{"compound": "amorphous Si3N4 film surface with NH2 and NH site densities of 4.3 and 4.3 nm⁻², respectively", "system": "reaction N-H* + SnCl4 → N-SnCl3* + HCl, 1.16 nm² cell, gas at 10 Pa", "method": "transition-state theory on HSE06-D3(BJ)//r²SCAN+rVV10", "remark": "not checked against measurements; its edge-sharing tetrahedra may be unusually reactive; one patch of a glass that a learned potential made; the slab has a lower form", "Arrhenius desorption energy E_des of the gaseous product, T = 250 °C [eV]": 0.37, "common logarithm of k_des in s⁻¹ for the volatile product at 250 °C": 11.3}
{"compound": "amorphous SiO2 with 4.1 OH per nm²", "system": "reaction O-H* + HfCp(OMe)3 → O-Hf(C5H5)(OMe)2* + MeOH (HfCp(OMe)3 = (cyclopentadienyl)trimethoxohafnium), 1.45 nm² cell, gas at 10 Pa", "method": "transition-state theory on ωB97M-V//r²SCAN+rVV10", "remark": "not checked against measurements; one patch of a glass that a learned potential made; the slab has a lower form", "Arrhenius desorption energy E_des of the gaseous product, T = 250 °C [eV]": 0.54, "common logarithm of k_des in s⁻¹ for the volatile product at 250 °C": 11.8}
{"compound": "amorphous Al2O3 with 7.2 OH per nm²", "system": "reaction O-H* + InMe3 → O-InMe2* + CH4 (InMe3 = trimethylindium), 1.11 nm² cell, gas at 10 Pa", "method": "transition-state theory on HSE06-D3(BJ)//r²SCAN+rVV10", "remark": "not checked against measurements; one patch of a glass that a learned potential made; the slab has a lower form; with estimated vibrations", "Arrhenius desorption energy E_des of the gaseous product, T = 250 °C [eV]": 0.23, "common logarithm of k_des in s⁻¹ for the volatile product at 250 °C": 12.5}
{"compound": "amorphous HfO2 surface with an OH density of 6.7 nm⁻²", "system": "reaction O-H* + HfI4 → O-HfI3* + HI at a full inhibitor layer of bis(dimethylamino)dimethylsilane (bound by SiMe2(NMe2)2 + H* → SiC4H12N* + C2H7N; 1.7 per nm²), 1.19 nm² cell, gas at 10 Pa", "method": "transition-state theory on optB88-vdW//r²SCAN+rVV10", "remark": "not checked against measurements; includes a rearrangement of the surface; one patch of a glass that a learned potential made; other bonds change too; with estimated vibrations", "Arrhenius desorption energy E_des of the gaseous product, T = 250 °C [eV]": 0.44, "common logarithm of k_des in s⁻¹ for the volatile product at 250 °C": 11.2}
{"compound": "amorphous Ta2O5 with 4.7 OH per nm²", "system": "reaction OH* + BuPO3H2 → O2P(OH)Bu* + H2O (BuPO3H2 = butylphosphonic acid), 1.27 nm² cell, gas at 10 Pa", "method": "transition-state theory on ωB97M-V//r²SCAN+rVV10", "remark": "not checked against measurements; one patch of a glass that a learned potential made; the slab has a lower form; with estimated vibrations", "Arrhenius desorption energy E_des of the gaseous product, T = 250 °C [eV]": 1.21, "common logarithm of k_des in s⁻¹ for the volatile product at 250 °C": 4.6}